Computed values

compound & space group & system & theory & remark & result & expt. \\
\hline
Hg$_4$MgSe$_4$Te & Imm2 & - & HSE06 hybrid DFT & - & calculated band gap 0.30 eV & - \\
LiCu3SSe & P3m1 & - & DFT-LDA & - & hole mass (harmonic mean over directions) 0.583 m_e & - \\
LaZrNO$_2$ & I2$_1$2$_1$2$_1$ & - & r2SCAN meta-GGA & - & static permittivity 48.0 & - \\
AuCrS2 (gold chromium sulfide) & R-3m, No. 166 & -1% (10-10) biaxial strain & r2SCAN50 & - & calculated band gap 4.56 eV & - \\
Cd$_3$Zn$_3$Se$_2$Te$_4$ & Cm & - & LDA+U & - & calculated band gap 0.21 eV & - \\
BeO & Pm-3n & at 15 GPa & HSE06 hybrid DFT & - & calculated band gap 7.30 eV & BeO (wurtzite, P63mc) at ambient pressure: band gap 10.5 eV (approximate value) \\
AlAg & Pmmn & - & GGA-PBEsol & - & resistivity at 300 K 6.5 μΩ cm & - \\
Mg$_3$Zr$_2$TiN$_6$ & C2/m & - & r2SCAN+SOC & - & volume 10.9 Å³ per atom & - \\
Sc$_2$Co$_3$Ga & R-3m & +1% uniaxial strain along [1-100] & HSE06 hybrid DFT & - & lowest optical phonon at the zone centre (negative if imaginary) 92.49 cm⁻¹ & - \\
ScTe & P63/mmc & +0.8% biaxial strain in the (0001) plane & r2SCAN meta-GGA & without LO-TO splitting & top optical phonon 216 cm⁻¹ & - \\
BeCdZn$_2$Te$_4$ & Cm & - & HSE06 hybrid DFT & - & calculated smallest direct gap 2.271 eV & - \\
ScAgIn & Pm & - & OFR2 & - & density of states within about 0.4 eV of the Fermi level 0.687 states/eV per atom & - \\